{"formula": "Sr2Au2MgO2Se2", "sg": "I4/mmm", "xc": "MACE-MPA-0+D3(BJ) (machine-learned potential)", "c44 [GPa]": 23.36, "ν_VRH": 0.319, "longitudinal sound speed in the polycrystalline material [km s⁻¹]": 3.990, "transverse wave speed cT in a polycrystalline solid [km s⁻¹]": 2.058, "Debye temperature (elastic) [K]": 263.9}
{"formula": "YMoGa", "sg": "P4/nmm", "xc": "SevenNet-l3i5 (machine-learned potential)", "remark": "doubtful: it relaxed to a cell whose proportions differ from the given one's by over 8%", "c44 [GPa]": 40.28, "ν_VRH": 0.359}
{"formula": "BaNb2F6", "sg": "P-31m", "xc": "PBEsol", "c44 [GPa]": 42.68, "highest Γ-point phonon frequency of the simulation cell [cm-1]": 508.8, "ν_VRH": 0.311, "longitudinal sound speed in the polycrystalline material [km s⁻¹]": 5.226, "transverse wave speed cT in a polycrystalline solid [km s⁻¹]": 2.737, "Debye temperature (elastic) [K]": 371.0}
{"formula": "Li2YAlO4", "sg": "I-42m", "xc": "PET-OMAD-S (machine-learned potential)", "c44 [GPa]": 66.03, "ν_VRH": 0.287, "longitudinal sound speed in the polycrystalline material [km s⁻¹]": 6.808, "transverse wave speed cT in a polycrystalline solid [km s⁻¹]": 3.720, "Debye temperature (elastic) [K]": 571.0}
{"formula": "Zr2FeHg", "sg": "P4/mmm", "xc": "PET-OMat-S (machine-learned potential)", "c44 [GPa]": 14.04, "ν_VRH": 0.397, "longitudinal sound speed in the polycrystalline material [km s⁻¹]": 3.713, "transverse wave speed cT in a polycrystalline solid [km s⁻¹]": 1.534, "Debye temperature (elastic) [K]": 193.2}
{"formula": "MgZrAg", "sg": "P63/mmc", "xc": "PET-MAD-S 1.6 (machine-learned potential)", "c44 [GPa]": 24.73, "ν_VRH": 0.310, "longitudinal sound speed in the polycrystalline material [km s⁻¹]": 4.411, "transverse wave speed cT in a polycrystalline solid [km s⁻¹]": 2.315, "Debye temperature (elastic) [K]": 286.1}
{"formula": "Rb2KCl3", "sg": "P-3m1", "xc": "PET-MAD-S 1.6 (machine-learned potential)", "c44 [GPa]": 14.77, "ν_VRH": 0.249, "longitudinal sound speed in the polycrystalline material [km s⁻¹]": 3.457, "transverse wave speed cT in a polycrystalline solid [km s⁻¹]": 1.997, "Debye temperature (elastic) [K]": 203.0}
{"formula": "NaSrAlH6", "sg": "F-43m", "xc": "PBEsol", "c44 [GPa]": 27.04, "ν_VRH": 0.212, "longitudinal sound speed in the polycrystalline material [km s⁻¹]": 5.429, "transverse wave speed cT in a polycrystalline solid [km s⁻¹]": 3.283, "Debye temperature (elastic) [K]": 488.2}
{"formula": "IrAgCu2", "sg": "P4/mmm", "xc": "PET-OMat-S (machine-learned potential)", "c44 [GPa]": 74.61, "ν_VRH": 0.342, "longitudinal sound speed in the polycrystalline material [km s⁻¹]": 4.251, "transverse wave speed cT in a polycrystalline solid [km s⁻¹]": 2.084, "Debye temperature (elastic) [K]": 289.1}
{"formula": "Zr2Ta2Rh", "sg": "I4/mmm", "xc": "PET-OMAD-S (machine-learned potential)", "c44 [GPa]": 50.74, "ν_VRH": 0.360, "longitudinal sound speed in the polycrystalline material [km s⁻¹]": 4.198, "transverse wave speed cT in a polycrystalline solid [km s⁻¹]": 1.961, "Debye temperature (elastic) [K]": 250.0}
{"formula": "ScAgS2", "sg": "P-42_1m", "xc": "PET-MAD-S 1.6 (machine-learned potential)", "c44 [GPa]": 37.73, "highest Γ-point phonon frequency of the simulation cell [cm-1]": 309.2, "ν_VRH": 0.281, "longitudinal sound speed in the polycrystalline material [km s⁻¹]": 5.060, "transverse wave speed cT in a polycrystalline solid [km s⁻¹]": 2.791, "Debye temperature (elastic) [K]": 344.8}
{"formula": "ordered In0.4Sc0.6N", "sg": "R3m", "xc": "MACE-MPA-0 (machine-learned potential)", "c44 [GPa]": 34.48, "ν_VRH": 0.347, "longitudinal sound speed in the polycrystalline material [km s⁻¹]": 6.143, "transverse wave speed cT in a polycrystalline solid [km s⁻¹]": 2.973, "Debye temperature (elastic) [K]": 401.0}